Calculated properties

| formula | space group | system | functional | remark | activation energy of oxygen self-diffusion with 2% vacancies on the oxygen sublattice from molecular dynamics with a universal machine-learning interatomic potential [eV] |
|---|---|---|---|---|---|
| Ca2NbNdO6 | R3, rhombohedral | element: O, temperature: 1200, vacancies: 2 | PET-OMat, by classical dynamics | the mean slope of a curved Arrhenius plot | 0.47 |